| crystal | symmetry | functional | remark | magnetic moment per atom [μ_B/atom] |
|---|---|---|---|---|
| Nb3N4 | P-31m | r2SCAN | - | 0.00 |
| Co5Ge2 | C2/m | r2SCAN | - | 1.11 |
| Mn5Be3Si7 | Fmm2 | r2SCAN | the magnetic order is undecided | 0.07 |
| BeF2 | I-42d | r2SCAN | - | 0.00 |
| NiTe2 | Pa-3 | r²SCAN+rVV10 | - | 0.00 |
| Li3GaBi2 | Ibam | r²SCAN+rVV10 | - | 0.00 |
| CoTi2Te5 | C2/m | r²SCAN+rVV10 | the magnetic order is undecided | 0.06 |
| HoCdMnScO6 | Pc | r²SCAN+U | 4f moments left out | 0.00 |
| HfO(CO3) | Pbca | r²SCAN+rVV10 | - | 0.00 |
| TiV4CrGa2 | P42/mcm | r2SCAN | - | 0.00 |
| TaV4CoGa4 | P4/m | r2SCAN | - | 0.00 |
| MnCrRuO6 | P42nm | r²SCAN+U | - | 0.33 |
| AlSnN | Pmn21 | r²SCAN+rVV10 | - | 0.00 |
| Lu2FeCoC2 | Pmmm | PBEsol | - | 0.00 |
| ScMoN2 | R-3m | r2SCAN | - | 0.00 |
| MnVSiO4 | Pnma | r²SCAN+U | - | 0.00 |